freestanding HfO2 membrane with (110) faces and 8 cation layers, derived from the polar oIII polymorph (Pca2_1), bulk polarization along c, pristine surfaces
functional: r2SCAN+rVV10
remark: not checked against measurements
surface stress along the cell's 5.04 Å edge (positive if tensile): -2.72 N/m
surface stress perpendicular to the cell's 5.04 Å edge (positive if tensile): 0.77 N/m
magnitude of the shear surface stress along the cell's 5.04 Å edge: 0.01 N/m

freestanding Hf0.5Zr0.5O2 membrane with (001) faces and 12 cation layers, derived from the polar oIII polymorph (Pca2_1), P ∥ c, alt. Hf/Zr planes, 1×2 cell, 1 O²⁻ per 53 Å² relocated from (−) face to (+) face
functional: r2SCAN+rVV10
remark: not checked against measurements
surface stress along the cell's 5.04 Å edge (positive if tensile): 0.36 N/m
surface stress perpendicular to the cell's 5.04 Å edge (positive if tensile): 2.02 N/m
magnitude of the shear surface stress along the cell's 5.04 Å edge: 0.46 N/m